{"compound": "Ni2Ge", "space_group": "P63/mmc", "system": "Mn substituting for Ge, 25% Mn", "method": "PBEsol+DMFT", "maximum long-time d-shell magnetic moment in the paramagnetic phase [μ_B]": 3.519, "largest instantaneous d-shell magnetic moment [μ_B]": 3.683}
{"compound": "Mg4FePt5Pd4", "space_group": "Cc", "system": "far pair", "method": "PBEsol+DMFT", "maximum long-time d-shell magnetic moment in the paramagnetic phase [μ_B]": 2.768, "largest instantaneous d-shell magnetic moment [μ_B]": 2.896}